We ran PBEsol on the (001) AgCu2Sn surface (space group Cmcm) (d_slab = 6.6 Å) and found that its work function is 4.61 eV.
We ran HSE06@PBE on the (010) AuAlAsBr surface (space group Cc) (d_slab = 22.8 Å) and found that its calculated smallest direct gap is 2.272 eV.
When a nanosheet of WMoO4 is calculated with AM05, the ionization potential is 6.43 eV.
When Mg2HgZnO4 (space group Amm2) is calculated with optB88-vdW, the calculated widest gap near the Fermi level is 0.729 eV and the calculated gap between filled and empty levels is 0.729 eV.
We ran PBEsol on the (110) surface of TiNbRu2 (space group Fm-3m) (6.6 Å film) and found that its work function is 4.59 eV.
We ran SevenNet-0+D3(BJ) (machine-learned potential) on NaMo3Se3 (space group P63/m) and found that its formation energy is -0.69 eV per atom.
We ran RPBE on V2CoNiSi2 (space group P-4m2) and found that its calculated band gap is 0.00 eV.
We ran LDA on TaWN2 (space group P3m1) (remark: doubtful: it includes the strain energy of another functional's geometry) and found that its formation energy is -0.92 eV per atom.
When CsCl-type cesium bromide (space group Pm-3m) is calculated with r2SCAN+D3(BJ) (remark: doubtful: it includes the strain energy of another functional's geometry), the formation energy is -2.20 eV per atom. When CsBr (Pm-3m) is measured, the formation enthalpy is -395 kJ/mol (298 K).
We ran PET-OMat-S (machine-learned potential) on the point defect Ga_{Ti} in titanium disulfide (space group I41/amd) (substituted fraction x = 1/8) and found that its substitution energy is 3.43 eV.
When the (100) TaWO4 surface (space group Cmmm) (d_slab = 10.5 Å) is calculated with PBEsol, the mean distance to the nearest neighbour is 1.970 Å, the distance between the film's outermost nuclei is 9.815 Å and the shortest distance between two atoms is 1.873 Å.
When Hg2Zn3S4Se (space group R3m) is calculated with r²SCAN, the formation energy is -0.63 eV per atom.